DFT results

* oxygen interstitial near the heterointerface of an amorphous Al$_2$O$_3$ film on amorphous InGaZnO$_4$, 3.0 Å into the amorphous InGaZnO4 from interface 2, bonded to 1 In + 1 O + 1 Zn at charge 0, bonded to 1 Al + 2 In + 1 Zn at charge -2, Fermi level at the VBM of amorphous InGaZnO4, against O2 molecules: HISS (remark: one site in one model; includes a wider rearrangement of the stack; not converged with the cell's size; its depth differs with its charge; not checked against measurements) formation energy for a defect charge of -2 4.89 eV
* Ru solute at the Σ3 (111)[1$\bar{1}$0] STGB in fcc Ir, 1 solute atom per 0.77 nm²: r²SCAN (remark: only its sign was checked against measurements) effect of solute on work of separation, per solute atom, Rice-Wang (positive = cohesion-enhancing, negative = embrittling), ground-state solute site on either fracture surface -0.07 eV, ΔW$_{sep}$ (solute at its lowest-energy fracture-surface site) -0.01 J/m²